| Formula | Symmetry | System | Method | net spin magnetisation per cell [Bohr magnetons] | Largest atomic spin magnetic moment [Bohr magnetons] |
|---|---|---|---|---|---|
| ordered Ba0.75Sr0.25MoO4 | #1 | N substituting for O (site 16 of 16), 1/32 substitution | r2SCAN meta-GGA | 1 | 0.557 |